* BaPb2F6 (space group I4/mmm): DFT (r2SCAN) (remark: without LO-TO splitting) highest-frequency Γ mode without LO–TO splitting 333 cm-1
* Ti2Mo (space group No. 164): DFT (r2SCAN) E_form -0.07 eV atom⁻¹
* CaLaH4F (space group R3m): DFT (r2SCAN) highest zone-centre vibrational wavenumber excluding the longitudinal-optical (LO) shift 1150 cm-1, fraction of the total IR intensity in the strongest line 33 %, IR intensity of the strongest mode 4746 km/mol per formula unit, ΣI_IR/V (all modes) 168.48 km/mol per Å³
* CsLuSn2O6 (space group No. 193): DFT (r2SCAN) magnetic moment per atom 0.00 μB/atom
* KLuMg(CN2)F4 (space group Pnma): HSE06, on the structure from r2SCAN, of the electrons alone, at long wavelengths HSE06-calculated refractive-index anisotropy Δn 0.249, n (HSE06) 1.548
* LiAs3O4Cl2 (space group Cc): r2SCAN+rVV10 cell volume per atom 16.6 Å^3/atom
* Sb(SO4)F (space group P-1): r2SCAN+rVV10 E_form -1.63 eV atom⁻¹
* Hf3B2N2 (space group R-3m): DFT (r2SCAN) cell volume per atom 10.9 Å^3/atom